First-principles data

According to TASK, CaGaTiN3 in Cc has a calculated energy difference ΔEg between the smallest direct and fundamental band gaps in TASK of 0.13 eV. At the TASK level, Sc2CO in R-3m shows a calculated energy difference ΔEg between the smallest direct and fundamental band gaps in TASK of 0.58 eV.